DFT results

1. CuSr2O2F2 (space group Cmce): r2SCAN maximum magnetic moment on an individual atom 0.50 μB, spontaneous magnetization 0.00 T, energetic preference for ferromagnetism over the lowest-lying alternative ordering -73 meV per magnetic atom
2. TaCo2RhH (space group P4/mmm), double counting: fixed, kelvin: 600: PBEsol+DMFT at 600 K with a fixed double counting DMFT magnetic-ion character of the band-edge states (lesser of the two edge values, 0 if there is no gap or a broad band defines it) 0.0 %
3. IrReSi2 (space group P2_1): HSE06 computed energy band gap 0.2 eV
4. Fe2CaCl6 (space group P-31m): r2SCAN enthalpy of formation -1.6 eV atom⁻¹
5. Mn2Ge (space group P4/nmm): r2SCAN enthalpy of formation -0.2 eV atom⁻¹
6. C3O3N3Cl3 (space group R32): r²SCAN+D4 density 1.90 g cm⁻³, formation energy ΔE_cp relative to the most competing phases 319 meV/atom
7. GaZnAsTe (space group Pmm2): HSE06 computed energy band gap 1.4 eV
8. CoNa3O4 (space group P-1): r2SCAN volume per atom 13 Å³ per atom